Computed values

Within MACE-MPA-0 (machine-learned potential), monoclinic ordered GeS$_{0.5}$Te$_{0.5}$ (Cm) ((100) in-plane biaxial strain of -2.25%) is found to have a volume of 25 Å3/atom. Within DFT-PBEsol, trigonal Mg$_4$As$_2$S (P3m1) is found to have a volume of 27 Å3/atom. Within PBE+D3(BJ), trigonal ReMoS$_3$Se (P3m1) is found to have a volume of 17 Å3/atom. Within rSCAN, Co2CuAl5 (Pm) is found to have a volume of 13 Å3/atom. Within WC, tetragonal VTaC$_2$ (P4/mmm) is found to have a volume of 10 Å3/atom. Within GFN1-xTB (tight binding), orthorhombic ordered Si$_{0.5}$Ge$_{0.25}$Sn$_{0.25}$ (Pmm2) ((001) in-plane biaxial strain of +2%) is found to have a volume of 25 Å3/atom. rhombohedral MgInAlO$_4$ (R3m) was studied in MACE-MPA-0 (machine-learned potential), where its volume equals 12 Å3/atom. Ti3CoSi8 (Pm-3m) was studied in DFT-PBEsol, where its volume equals 16 Å3/atom. Within r2SCAN+D3(BJ), hexagonal CdSiN$_2$ (P$\bar{6}$m2) is found to have a volume of 14 Å3/atom. Within r2SCAN+D3(BJ), Ti2CS2 (I4/mmm) is found to have a volume of 17 Å3/atom. Within SevenNet-0 (machine-learned potential), cubic K$_2$AgFeF$_6$ (Fm$\bar{3}$m) (remark: not the ground state) is found to have a volume of 17 Å3/atom. Within DFT-PBEsol, LaYV2O8 (I-4m2) is found to have a volume of 14 Å3/atom. Within DFT (LDA), rhombohedral Pb$_5$C$_4$Ge (R3m) (at 3 GPa) is found to have a volume of 20 Å3/atom. orthorhombic Sc$_5$InN$_6$ (Cmmm) ((001) in-plane biaxial strain of -2%) was studied in MACE-MPA-0 (machine-learned potential), where its volume equals 11 Å3/atom. Within PET-OMat-S (machine-learned potential), rhombohedral ordered In$_{0.5}$Al$_{0.5}$N (R3m) is found to have a volume of 13 Å3/atom. Within PET-OMat-S (machine-learned potential), monoclinic PtNi$_3$GeSi$_3$ (Pm) is found to have a volume of 13 Å3/atom.